Computed values

DFT (r2SCAN) run on AuBiCa (space group P63mc) finished: magnetic moment per atom = 0.00 Bohr magnetons per atom
r2SCAN+U run on Na2Fe(CO3)2 (space group P-1) finished: magnetic moment per atom = 0.00 Bohr magnetons per atom
DFT (r2SCAN) run on Sr2HfNbO6 (space group P21/c) finished: magnetic moment per atom = 0.00 Bohr magnetons per atom
DFT (r2SCAN) run on Hg2O6RhTa (space group C2) finished: magnetic moment per atom = 0.00 Bohr magnetons per atom
r2SCAN+U run on F7Fe2Rb (space group Cm) finished: magnetic moment per atom = 0.08 Bohr magnetons per atom
DFT (r2SCAN) run on LiFeS2 (space group R3) finished: magnetic moment per atom = 0.00 Bohr magnetons per atom
r2SCAN+rVV10 run on RbKAgAs (space group Ama2) finished: magnetic moment per atom = 0.00 Bohr magnetons per atom
DFT-PBE run on BaBi2S4 (space group Cmc21) finished: magnetic moment per atom = 0.00 Bohr magnetons per atom
r2SCAN+rVV10 run on BrCl4ILa4 (space group Cm) finished: magnetic moment per atom = 0.00 Bohr magnetons per atom
hybrid DFT (HSE06) run on LiCaSb (space group F-43m) finished: magnetic moment per atom = 0.00 Bohr magnetons per atom
r2SCAN+U run on Co2O5Rb2 (space group C2) finished: magnetic moment per atom = 0.00 Bohr magnetons per atom
DFT-PBE run on CaSbScTe (space group R3m) finished: magnetic moment per atom = 0.00 Bohr magnetons per atom
r2SCAN+U run on F4MnPd (space group Pnc2) finished: magnetic moment per atom = 0.00 Bohr magnetons per atom
DFT (r2SCAN) run on K2MnTiSe4 (space group I-42m) finished: magnetic moment per atom = 0.00 Bohr magnetons per atom
DFT (r2SCAN) run on B2CLu (space group P4/mbm) finished: magnetic moment per atom = 0.00 Bohr magnetons per atom
DFT-PBE run on Y4Pt3Sb4 (space group P-43m) finished: magnetic moment per atom = 0.00 Bohr magnetons per atom